Ba₂CuAgSb₂ [P-6m2]
functional: r2SCAN+rVV10
C11: 106 GPa
C12: 34.8 GPa
C13: 25.7 GPa
C33: 64.9 GPa
C44: 30.1 GPa

V₂O₃F₂ [P-1]
functional: r2SCAN+U
C44: 45.7 GPa
C55: 49.3 GPa
C66: 74.5 GPa
C14: 1.7 GPa
C15: -2.7 GPa
C16: 51.6 GPa

La₂Cl₅ [P2₁/m]
functional: r2SCAN+rVV10
C46: -3.3 GPa

C₁₅H₁₆AgN₃O₃S [P-1]
functional: r2SCAN+rVV10
C45: 0.3 GPa
C46: 1.0 GPa
C56: -0.8 GPa